First-principles data

Crystal, Symmetry, Case, Functional, Energy of the cheapest swap of two unlike atoms [eV]
SrCu2Si2, I4/mmm, -, DFT (r2SCAN), 0.93
γ′-Ni3Al, Pm-3m, -, DFT (r2SCAN), 1.09
KGdPdO3, C2/m, -, DFT (r2SCAN), 1.50
Al1 Hf2 Mo1, "P4/mmm, No. 123", -, DFT (r2SCAN), 0.73
Ag1 In1 Te2, "P-4m2, No. 115", elements: metals, r²SCAN+rVV10, 0.66
Al1 Co4 Mn3, "I4/mmm, No. 139", -, DFT (r2SCAN), -0.28
L10 MnPd, "P4/mmm, No. 123", -, DFT (r2SCAN), 1.37
Zn2FeV3O11, P-1, -, r²SCAN+U, 0.07
Bi1 Ca2 Pd2, "Immm, No. 71", -, r²SCAN+rVV10, 0.90
K1 La2 Nb1 O6, "C2/m, No. 12", -, DFT (r2SCAN), 2.14
Co5 Fe1 Ga2, "I4/mmm, No. 139", -, DFT (r2SCAN), -0.39
Co12Ga3Ge, R-3m, -, DFT (r2SCAN), -0.12
Ag2ZnSiSe4, I-4, -, r²SCAN+rVV10, 0.52
Fe5Si, P-3m1, -, DFT (r2SCAN), 0.04
Ag2 Be1 Ge1 Se4, "I-4, No. 82", -, hybrid DFT (HSE06), 0.98
Cu5 Lu1, "F-43m, No. 216", -, DFT (r2SCAN), 2.03